Computed values

amorphous InGaZnO4 with a low mass density of 5.24 g cm⁻³, O atom (bonded to 2 In and 1 Ga; 3.23 Å from the defect) at an O vacancy (charge 0; the missing O was bonded to 1 In and 2 Zn; nearest metals Zn at 1.6 Å, In at 1.8 Å, Zn at 2.1 Å, Zn at 3.8 Å and In at 4.0 Å) by r2SCAN (remark: such values missed their lab check; a learned potential made the glass) => nuclear quadrupole coupling constant C_Q of ¹⁷O 4.72 MHz, quadrupole asymmetry parameter η 0.29